Calculated properties

Crystal	Space group	Case	Theory	Energy relative to the unstrained cell [meV/atom]	Shear stress [GPa]
ordered W0.75Mo0.25S2	#44	+0.75% shear deformation between [100] and [010]	PET-MAD-S 1.6+D3(BJ) (machine-learned potential)	0.044	0.122
InGa5As3Sb3	#8	+6.75% shear deformation between [100] and [010]	SevenNet-0 (machine-learned potential)	6.617	1.133